bare W(110) versus amorphous Si₃N₄ with 4.3 NH₂ and 4.3 NH per nm², initial uptake of MoCl5 after the inhibitor (dimethylamino)trimethylsilane (100 Pa; a full layer wherever it stays), under 10 Pa of precursor / transition-state theory on rev-vdW-DF2//r²SCAN+rVV10 (no better than guessing on published processes) (remark: this method missed its lab check on sticking probabilities; first steps on ideal surfaces, not a film's selectivity; one patch of a glass that a learned potential made; the slab has a lower form; this approach missed its lab check on selectivity; uptake on Si3N4 may be too high; uptake on W(110) may be too high) / log10 of the uptake rate on W(110) over that on Si3N4 (250 °C) 0.0 / log10 of the uptake rate on W(110) over that on Si3N4 (400 °C) 0.5
AlN, Ga_Al-Hᵢ pair, charge -1, atom: N with 3 Al at 1.85 to 1.92 Å and 1 Ga at 1.94 Å, 1.9 Å from the defect / HSE06 ΔSCF on r²SCAN geometries (remark: such values missed their lab check) / core-level N 1s binding-energy shift (relative to the perfect crystal) -0.60 eV